Computed values

formula & space group & case & functional & result \\
\hline
MnNiZn & I4mm & - & DFT (r2SCAN) & maximum local magnetic moment 3.73 μB; magnetic polarization J 1.32 T; magnitude of the spin polarisation of the Fermi-level density of states 30 %; energetic preference for ferromagnetism over the lowest-lying alternative ordering 41 meV per magnetic atom \\
NbN/1.4 nm HfO$_{2}$/0.7 nm SiO$_{2}$ gate stack with 1 Sc in the cap plane, 3 N in the oxygen plane, 4 W in the contact plane and 4 C in the second plane & - & - & VASP (PBE) & Vth 0.295 V; log10 of the gate leakage current density -2.04 A/cm²; channel charge density 6.58 10¹²/cm²; effective workfunction 4.49 eV \\
Y$_{2}$Rh & I4/mcm & (211) face & DFT-PBE & E$_{vac}$ − E$_{F}$ 2.88 eV \\
ScGeSbO$_{6}$ & P$\bar{3}$1c & - & DFT (r2SCAN) & D$_{calc}$ 5.58 g/cm3; formation energy ΔE$_{cp}$ relative to the most competing phases 21 meV atom⁻¹; cohesive energy per atom 5.34 eV/atom \\